First-principles data

formula, space group, case, theory, result
Pd3Zn3SnGe, Pm, under biaxial strain of +1.2% in the (001) plane, DFT-PBEsol, "density of states within about 0.2 eV of the Fermi level 0.301 states/eV per atom; energy relative to the unstrained cell 1.652 meV/atom; mean in-plane stress, positive in tension 1.462 GPa"
CoCuIn3, P3m1, -, DFT-PBE, "density of states within about 0.2 eV of the Fermi level 0.399 states/eV per atom; Drude plasma energy (mean over directions) 4.092 eV; Drude plasma energy (in the basal plane) 4.480 eV; Drude plasma energy (along c) 3.175 eV; resistivity times mean free path, ρλ (mean over directions) 17.12 10⁻¹⁶ Ω m²; resistivity times mean free path, ρλ (in the basal plane) 14.64 10⁻¹⁶ Ω m²"
PbSi4C3Ge2, I-4m2, -, DFT-PBE, density of states within about 0.2 eV of the Fermi level 0.116 states/eV per atom
ordered PdGe0.25Si0.75, Pm, under biaxial strain of +1.2% in the (001) plane, WC, density of states within about 0.2 eV of the Fermi level 0.236 states/eV per atom